DFT results

With LDA, we obtain for Ga₂Cu₂Y in #129 a cell volume per atom of 15.9 Å³ per atom. Calculations on a neutral Fe-on-Mo antisite in CsFeMo2O8 in P-3 (36-atom cell, from the pure elements) with r2SCAN (remark: not the ground state) yield a formation energy of 5.55 eV. With BEEF-vdW, we obtain for ordered Ta₀.₅Nb₁.₅Se₁.₅S₁.₅ in #6 a density of states N(E) averaged over approximately E_F ± 0.4 eV of 0.475 states/eV per atom and an excess enthalpy over a mechanical mixture of Pm Nb₄Se₃S₃ and Pm Ta₄Se₃S₃ of -4.602 meV per atom. Calculations on CuIr₄La₂As₃ in #115 with PBEsol yield a density of states N(E) averaged over approximately E_F ± 0.4 eV of 0.448 states/eV per atom.